{"compound": "ordered Ga₀.₅Al₀.₅Sb", "space_group": "P3m1", "system": "uniaxial strain ∥ [0001]: +2%", "method": "M08-HX", "calculated bandgap [eV]": 3.1}
{"compound": "VWRhPt", "space_group": "Pmmm", "system": "+1.5% shear, axes [100] and [001]", "method": "DFT-HSE06", "calculated bandgap [eV]": 0.0}
{"compound": "ordered Lu₂S₂Te₀.₅Se₀.₅", "space_group": "C2/m", "system": "in the Y₄S₄TeSe lattice", "method": "HISS+SOC", "calculated bandgap [eV]": 3.0}
{"compound": "ordered PbGeS₀.₅Te₁.₅", "space_group": "R3m", "method": "RS-DDH", "calculated bandgap [eV]": 0.9}
{"compound": "Sr₂PbS₃", "space_group": "P-3m1", "method": "HISS", "calculated bandgap [eV]": 3.1}
{"compound": "Au2CdSnS4", "space_group": "I-42m", "method": "PBEsol+D3(BJ)", "calculated bandgap [eV]": 0.0}
{"compound": "CaPbF6", "space_group": "Fm-3m", "system": "at 2 GPa", "method": "DFT-HSE06", "remark": "doubtful: the k-points may have missed a band edge, or a crossing of bands", "calculated bandgap [eV]": 6.2}
{"compound": "Ag₂SbS₃", "space_group": "Imm2", "method": "DFT-HSE06", "remark": "doubtful: it relaxed to a cell whose proportions differ from the given one's by over 8%", "calculated bandgap [eV]": 0.0}
{"compound": "MgCu2Sn2", "space_group": "C2/m", "method": "DFT-HSE06", "calculated bandgap [eV]": 0.0}
{"compound": "ordered Ag₂ZnSiSe₁.₅S₂.₅", "space_group": "P1", "method": "DFT-HSE06", "calculated bandgap [eV]": 2.6}
{"compound": "ZrNi₂Cu₃", "space_group": "P6/mmm", "method": "HSE03", "calculated bandgap [eV]": 0.0}
{"compound": "TiNbRu₃Ga", "space_group": "Amm2", "method": "rev-vdW-DF2", "calculated bandgap [eV]": 0.0}